First-principles data

Calculations on the (010) surface plane of MgHf2O5 (space group Cmcm, orthorhombic) (10.3 Å film) with HSE06@PBE yield a VBM depth below vacuum of 8.34 eV.